Q: What does r2SCAN ΔSCF on r2SCAN+rVV10 geometries give for a C atom (in a molecule with no bond to the surface; bonded to 2 H and 2 C; 1.3 Å below the adsorbate-free surface's top heavy atom) of intact adsorbed BuSH on amorphous SiO2 surface with OH at an areal density of 4.1 nm⁻² (at a coverage of 0.69/nm²) (remark: not checked against measurements; one small patch, and a learned potential made the glass; the surface is metastable, as it has a lower form)?
A: The core-level C 1s binding-energy shift (relative to C bonded to 2 H and 2 C in gaseous BuSH, 1.52 and 1.53 Å from its heavy neighbours) is -0.83 eV, the initial-state part of the C 1s shift (relative to C bonded to 2 H and 2 C in gaseous BuSH, 1.52 and 1.53 Å from its heavy neighbours) is 0.03 eV and the final-state (screening) part of the C 1s shift (relative to C bonded to 2 H and 2 C in gaseous BuSH, 1.52 and 1.53 Å from its heavy neighbours) is -0.86 eV.